First-principles data

We ran PET-OMat-S (machine-learned potential) on a (10-10)-oriented hexagonal PtSn surface (14.3 Å film) and found that its surface energy per unit area is 0.8 J/m².
Experimentally, MgO (Fm-3m) has a surface energy of 1.2 J/m² (298 K). We ran PET-OMAD-S (machine-learned potential) on a (11-20)-oriented h-BN-type magnesia surface (5.3 Å film) and found that its surface energy per unit area is 1.3 J/m².
When a (010)-oriented ordered Sb2Se0.5Te2.5 surface (space group C2/m) (8.5 Å film) is calculated with revPBE (remark: doubtful: it includes the strain energy of another functional's geometry), the surface energy per unit area is 0.2 J/m².
We ran optB88-vdW on a (010)-oriented orthorhombic lithium gallium sulfide surface (11.8 Å film) (remark: doubtful: it includes the strain energy of another functional's geometry) and found that its surface energy per unit area is 0.6 J/m².